Simulation summary

At the r²SCAN level, orthorhombic MnNiZn (space group Imm2) shows a quadrupole coupling size (Ni) of 10.5 MHz, a highest NQR line (Ni) of 5.78 MHz, a field gradient Vzz (Zn) of -2.12 ×10²¹ V/m², a field gradient's asymmetry (Zn) of 0.39, a quadrupole coupling size (Zn) of 6.26 MHz and a highest NQR line (Zn) of 1.83 MHz.
According to r2SCAN+U, monoclinic strontium cobalt tungstate (space group C2/m) has a quadrupole coupling size (Co) of 105 MHz, a highest NQR line (Co) of 22.5 MHz, a field gradient Vzz (W) of 2.54 ×10²¹ V/m² and a field gradient's asymmetry (W) of 0.51.